{"formula": "Ir Σ5 (001) twist GB (fcc) with S", "case": "1 solute atom per 0.74 nm²", "xc": "r²SCAN", "remark": "not checked against measurements", "free-surface segregation energy from a substitutional site in bulk Ir (negative if bound) (solute left where the cleavage finds it) [eV]": -4.86}